With optB88-vdW//rev-vdW-DF2, we obtain for Al(CH3CH(CH2)CH3)2(Me-amd) adsorbed on Al-terminated θ-CuAl2(001) (Me-amd: N,N'-dimethylacetamidinate) (remark: the same calculation in rev-vdW-DF2 missed its lab check on binding energies) a ΔG_ads (harmonic approximation, 300 °C, 10 Pa) of -0.01 eV and a ΔG_ads (harmonic approximation, 400 °C, 10 Pa) of 0.35 eV. With r2SCAN+rVV10//rev-vdW-DF2, we obtain for AlClI₂ adsorbate on D0₂₃-type ZrAl₃(110), Al termination (remark: the same calculation in rev-vdW-DF2 missed its lab check on binding energies; some starts fell apart, so it may be short-lived) a ΔG_ads (harmonic approximation, 200 °C, 10 Pa) of -1.25 eV, a ΔG_ads (harmonic approximation, 300 °C, 10 Pa) of -0.98 eV and a ΔG_ads (harmonic approximation, 400 °C, 10 Pa) of -0.71 eV.